Simulation summary

an Al vacancy near the interface of pseudomorphic Al0.5Ga0.5N on GaN(0001), 1.6 Å into the Al0.5Ga0.5N from interface 1, the Ga face, (0001), of GaN against Al0.5Ga0.5N, at a site bonded to 4 N by DFT-r2SCAN (remark: one site in one model; one charge is only metastable; the defect moves or rebonds away from this site; a broken-symmetry spin state; the same calculation in HSE06 missed its lab check) => transition level above valence band of GaN (+2/+1) -0.08 eV
interfacial N dangling bond backed by three Ga, with F added, in Si3N4 on the polar faces of GaN, interface 2 (Si3N4 on N-polar GaN(000-1)), 1.1 Å into the GaN by HISS (remark: one site in one model; a lower structure may be missing; the passivant doesn't stay bonded at the defect; the defect moves or rebonds away from this site; its depth differs with its charge; the same calculation in HSE06 missed its lab check) => transition level above valence band of GaN (-1/-2) 2.17 eV
O vacancy with added H near the Al2O3/GaN(0001) interface, 1.1 Å into amorphous Al2O3 from interface 1 (Ga face, (0001), of GaN) by TASK (remark: one site in one model; one charge is only metastable; the passivant doesn't stay bonded at the defect; includes a wider rearrangement of the stack; the same calculation in HSE06 missed its lab check) => transition level above valence band of GaN (+2/+1) -0.72 eV
missing N atom near the interface of an Al2SiO5 film on GaN(0001), 0.8 Å deep in GaN from interface 2, the N-polar (000-1) face of GaN in contact with Al2SiO5, coordinated by 3 Ga and 1 Si by DFT-HSE06 (remark: one site in one model; a metastable level; includes a wider rearrangement of the stack; this method missed its lab check) => transition level above valence band of GaN (+3/+2) 0.80 eV, transition level below conduction band of GaN (+3/+2) 2.41 eV, transition level above valence band of amorphous Al2SiO5 (+3/+2) 1.75 eV, transition level below conduction band of amorphous Al2SiO5 (+3/+2) 3.97 eV, transition level above valence band of GaN (+2/+1) 0.70 eV, transition level below conduction band of GaN (+2/+1) 2.51 eV